TiIrBr6 (C2/c) was studied in PBE+D3(BJ), where its mass per unit volume equals 5.644 g/cm3, its mean nearest-neighbour distance equals 2.503 Å, its cell parameter a equals 12.46 Å, its lattice constant b equals 10.90 Å, its c equals 6.329 Å and its conventional-cell β equals 99.75 deg.
tetragonal CuBiTeO (#129) was studied in LDA, where its mass per unit volume equals 9.295 g/cm3, its mean nearest-neighbour distance equals 2.466 Å, its cell parameter a equals 3.969 Å, its c equals 9.440 Å and its mean Te-site bond distance (CN = 4) equals 2.603 Å. Measurements on it find a = 4.038, c = 9.518 Å (tetragonal layered, XRD refinement).